At the Boltzmann transport at a constant relaxation time (r2SCAN's bands fitted to HSE06's, with spin-orbit coupling) level, Mg2Ge2As3P (space group C2) (temperature: 600, bands: hse06, doping: 19) shows a thermoelectric power from the band structure alone for 10¹⁹ electrons/cm³ at 600 K of -387 uV/K, an electron conductivity effective mass at 600 K and a carrier concentration of 10¹⁹ cm⁻³ of 0.34 m0, an electron Fermi-surface complexity factor (carrier density 10¹⁹ cm⁻³, T = 600 K) of 5.0, a peak thermoelectric power factor (PF) for electrons at 600 K with a constant relaxation time of 10 fs of 66.4 μW/(cm K²), a best-axis power factor S²σ at optimal electron doping at 600 K for a relaxation time of 10 fs of 70.2 μW/(cm K²) and an n-type PF_best/PF_worst at 600 K and the optimal doping for the best axis of 1.1. According to Boltzmann transport at a constant relaxation time (r2SCAN's bands fitted to HSE06's, with spin-orbit coupling), triclinic Ba4N4V (space group P-1) (temperature: 600, bands: hse06, doping: 19) has a thermoelectric power from the band structure alone for 10¹⁹ electrons/cm³ at 600 K of -362 uV/K, an electron conductivity effective mass at 600 K and a carrier concentration of 10¹⁹ cm⁻³ of 1.18 m0, an electron Fermi-surface complexity factor (carrier density 10¹⁹ cm⁻³, T = 600 K) of 1.7, a peak thermoelectric power factor (PF) for electrons at 600 K with a constant relaxation time of 10 fs of 18.9 μW/(cm K²), a best-axis power factor S²σ at optimal electron doping at 600 K for a relaxation time of 10 fs of 28.3 μW/(cm K²) and an n-type PF_best/PF_worst at 600 K and the optimal doping for the best axis of 2.2. At the Boltzmann transport at a constant relaxation time (r2SCAN's bands fitted to HSE06's, with spin-orbit coupling) level, chalcopyrite CuGaTe2 (temperature: 600, bands: hse06, doping: 19) shows a thermoelectric power from the band structure alone for 10¹⁹ electrons/cm³ at 600 K of -323 uV/K, an electron conductivity effective mass at 600 K and a carrier concentration of 10¹⁹ cm⁻³ of 0.27 m0, an electron Fermi-surface complexity factor (carrier density 10¹⁹ cm⁻³, T = 600 K) of 3.5, a peak thermoelectric power factor (PF) for electrons at 600 K with a constant relaxation time of 10 fs of 42.1 μW/(cm K²), a best-axis power factor S²σ at optimal electron doping at 600 K for a relaxation time of 10 fs of 47.5 μW/(cm K²) and an n-type PF_best/PF_worst at 600 K and the optimal doping for the best axis of 1.5. According to Boltzmann transport at a constant relaxation time (r2SCAN's bands fitted to HSE06's, with spin-orbit coupling), Cu2CdGeTeS3 (space group Cm) (temperature: 600, bands: hse06, doping: 19) has a thermoelectric power from the band structure alone for 10¹⁹ electrons/cm³ at 600 K of -183 uV/K, an electron conductivity effective mass at 600 K and a carrier concentration of 10¹⁹ cm⁻³ of 0.21 m0, an electron Fermi-surface complexity factor (carrier density 10¹⁹ cm⁻³, T = 600 K) of 0.9, a peak thermoelectric power factor (PF) for electrons at 600 K with a constant relaxation time of 10 fs of 6.8 μW/(cm K²), a best-axis power factor S²σ at optimal electron doping at 600 K for a relaxation time of 10 fs of 10.4 μW/(cm K²) and an n-type PF_best/PF_worst at 600 K and the optimal doping for the best axis of 1.9. According to Boltzmann transport at a constant relaxation time (r2SCAN's bands fitted to HSE06's, without spin-orbit coupling), trigonal Pb2SSb2Te4 (space group P-3m1) (temperature: 600, bands: hse06, doping: 19) has a thermoelectric power from the band structure alone for 10¹⁹ electrons/cm³ at 600 K of -331 uV/K, an electron conductivity effective mass at 600 K and a carrier concentration of 10¹⁹ cm⁻³ of 0.22 m0, an electron Fermi-surface complexity factor (carrier density 10¹⁹ cm⁻³, T = 600 K) of 5.1, a peak thermoelectric power factor (PF) for electrons at 600 K with a constant relaxation time of 10 fs of 47.3 μW/(cm K²), a best-axis power factor S²σ at optimal electron doping at 600 K for a relaxation time of 10 fs of 49.6 μW/(cm K²) and an n-type PF_best/PF_worst at 600 K and the optimal doping for the best axis of 1.2. According to Boltzmann transport at a constant relaxation time (r2SCAN's bands fitted to HSE06's, with spin-orbit coupling), monoclinic Cu2SSe2Zr (space group C2/m) (temperature: 600, bands: hse06, doping: 19) has a thermoelectric power from the band structure alone for 10¹⁹ electrons/cm³ at 600 K of -398 uV/K, an electron conductivity effective mass at 600 K and a carrier concentration of 10¹⁹ cm⁻³ of 0.85 m0, an electron Fermi-surface complexity factor (carrier density 10¹⁹ cm⁻³, T = 600 K) of 1.5, a peak thermoelectric power factor (PF) for electrons at 600 K with a constant relaxation time of 10 fs of 16.1 μW/(cm K²), a best-axis power factor S²σ at optimal electron doping at 600 K for a relaxation time of 10 fs of 39.6 μW/(cm K²) and an n-type PF_best/PF_worst at 600 K and the optimal doping for the best axis of 24.3. According to Boltzmann transport at a constant relaxation time (r2SCAN's bands fitted to HSE06's, with spin-orbit coupling), rhombohedral BiSe2Tl (space group R-3m) (temperature: 600, bands: hse06, doping: 19) has a thermoelectric power from the band structure alone for 10¹⁹ electrons/cm³ at 600 K of -164 uV/K, an electron conductivity effective mass at 600 K and a carrier concentration of 10¹⁹ cm⁻³ of 0.17 m0, an electron Fermi-surface complexity factor (carrier density 10¹⁹ cm⁻³, T = 600 K) of 1.1, a peak thermoelectric power factor (PF) for electrons at 600 K with a constant relaxation time of 10 fs of 16.0 μW/(cm K²), a best-axis power factor S²σ at optimal electron doping at 600 K for a relaxation time of 10 fs of 16.9 μW/(cm K²) and an n-type PF_best/PF_worst at 600 K and the optimal doping for the best axis of 1.2.